First-principles data

crystal & symmetry & system & method & remark & result & experiment \\
\hline
calcite-type FeCO$_3$ & - & +1.6% (0001) biaxial strain & GGA-PBE & - & mean density of states in a window of roughly ±0.2 eV centred on E$_F$ 0.891 states/eV per atom; spin polarisation in the vicinity of the Fermi level -100 %; max. atomic spin moment m$_s$ 3.653 Bohr magnetons; energy relative to the unstrained structure 3.426 meV per atom; ⟨σ$_∥$⟩ (tension positive) 3.667 GPa & unstrained FeCO3 (calcite type, R-3c): ordered moment = 5 μB (for Fe, neutron diffraction) \\
Cd1 Cr1 Te2 & R3m, No. 160 & - & r²SCAN & - & mean density of states in a window of roughly ±0.2 eV centred on E$_F$ 0.472 states/eV per atom; avg. Fermi velocity v$_F$ 3.673 10⁵ m/s; spin polarisation in the vicinity of the Fermi level 100 %; max. atomic spin moment m$_s$ 3.910 Bohr magnetons & - \\
Pb3C2Ge & P3m1 & +4.5% uniaxial strain along [0001], other dimensions held & GGA-PBE & - & mean density of states in a window of roughly ±0.2 eV centred on E$_F$ 0.295 states/eV per atom; energy relative to the unstrained structure 13.18 meV per atom; σ (uniaxial, tension positive) 3.446 GPa & - \\
NbGa2 & P6/mmm & - & r²SCAN & - & mean density of states in a window of roughly ±0.2 eV centred on E$_F$ 0.501 states/eV per atom; avg. Fermi velocity v$_F$ 4.607 10⁵ m/s & - \\
Cu2 Pt1 & I4/mmm, No. 139 & - & r²SCAN & - & mean density of states in a window of roughly ±0.2 eV centred on E$_F$ 0.332 states/eV per atom; avg. Fermi velocity v$_F$ 8.719 10⁵ m/s & - \\
Bi1 S2 Se2 Ta1 & - & isolated sheet & GGA-PBE & - & mean density of states in a window of roughly ±0.2 eV centred on E$_F$ 0.231 states/eV per atom & - \\
Ag4 Mg1 Sn1 & F$\bar{4}$3m, No. 216 & - & GGA-PBEsol & doubtful & mean density of states in a window of roughly ±0.2 eV centred on E$_F$ 0.175 states/eV per atom & - \\
RuNiCu & P3m1 & on the lattice of CoNiCu & GGA-PBE & - & mean density of states in a window of roughly ±0.2 eV centred on E$_F$ 0.997 states/eV per atom & - \\
Au2 Cu1 Sn1 & P2$_1$/m, No. 11 & - & GGA-PBE & - & mean density of states in a window of roughly ±0.2 eV centred on E$_F$ 0.283 states/eV per atom & - \\
K1 La1 Nb1 O6 Zr1 & F$\bar{4}$3m, No. 216 & P = 10 GPa & GGA-PBEsol & - & mean density of states in a window of roughly ±0.2 eV centred on E$_F$ 0.224 states/eV per atom & - \\
Al2 K1 Zn2 & I4/mmm, No. 139 & - & r2SCAN+D3(BJ) & - & mean density of states in a window of roughly ±0.2 eV centred on E$_F$ 0.435 states/eV per atom & - \\
Ag3 Pt1 & Pm$\bar{3}$m, No. 221 & - & GGA-PBE & - & mean density of states in a window of roughly ±0.2 eV centred on E$_F$ 0.321 states/eV per atom; avg. Fermi velocity v$_F$ 8.839 10⁵ m/s; shear modulus (VRH average) 34.53 GPa; E$_{VRH}$ 94.68 GPa; elastic stiffness constant C$_{11}$ 148.3 GPa; elastic stiffness constant C$_{12}$ 109.5 GPa & - \\
Ge1 Ti1 & Fm$\bar{3}$m, No. 225 & - & r²SCAN & - & mean density of states in a window of roughly ±0.2 eV centred on E$_F$ 0.252 states/eV per atom; avg. Fermi velocity v$_F$ 4.011 10⁵ m/s; shear modulus (VRH average) 35.00 GPa; E$_{VRH}$ 95.59 GPa; elastic stiffness constant C$_{11}$ 253.0 GPa; elastic stiffness constant C$_{12}$ 51.22 GPa & - \\
Al1 C1 Ni3 & Pm$\bar{3}$m, No. 221 & +3% uniaxial strain parallel to [110] & LDA & - & mean density of states in a window of roughly ±0.2 eV centred on E$_F$ 0.423 states/eV per atom & - \\
BaTaO3 & Pm-3m & - & GGA-PBE & doubtful & mean density of states in a window of roughly ±0.2 eV centred on E$_F$ 0.234 states/eV per atom & - \\
Cu3Au-type PtCu$_3$ & - & using the PtNi$_3$ cell parameters & GGA-PBEsol & - & mean density of states in a window of roughly ±0.2 eV centred on E$_F$ 0.456 states/eV per atom & - \\
Nb1 Si6 Ti1 V1 & P2, No. 3 & - & LDA & - & mean density of states in a window of roughly ±0.2 eV centred on E$_F$ 0.306 states/eV per atom & - \\
Se1 Te1 Zr1 & P$\bar{6}$m2, No. 187 & -1% uniaxial strain parallel to [11$\bar{2}$0] & LDA & doubtful & mean density of states in a window of roughly ±0.2 eV centred on E$_F$ 0.405 states/eV per atom & - \\
Ag5 V4 & I4/mmm, No. 139 & - & rVV10 & - & mean density of states in a window of roughly ±0.2 eV centred on E$_F$ 0.651 states/eV per atom & - \\
ZrTa2TiSi4 & Pmm2 & - & LDA & - & mean density of states in a window of roughly ±0.2 eV centred on E$_F$ 0.493 states/eV per atom & - \\
beta-MoGe2 & I4/mmm & +2.4% shear strain between [100] and [001] & LDA & - & mean density of states in a window of roughly ±0.2 eV centred on E$_F$ 0.258 states/eV per atom; avg. Fermi velocity v$_F$ 3.963 10⁵ m/s & - \\
Co1 Cu1 & P3m1, No. 156 & - & WC & - & mean density of states in a window of roughly ±0.2 eV centred on E$_F$ 0.593 states/eV per atom; avg. Fermi velocity v$_F$ 4.321 10⁵ m/s; spin polarisation in the vicinity of the Fermi level -43.10 %; max. atomic spin moment m$_s$ 1.592 Bohr magnetons & - \\
S1 Se3 Ti2 & - & isolated sheet & GGA-PBE & - & mean density of states in a window of roughly ±0.2 eV centred on E$_F$ 0.236 states/eV per atom & - \\
B20 NiSi & P2$_1$3, No. 198 & ε$_{biax}$ = +2% in the (001) plane, all other strains zero & GGA-PBEsol & - & mean density of states in a window of roughly ±0.2 eV centred on E$_F$ 0.369 states/eV per atom & - \\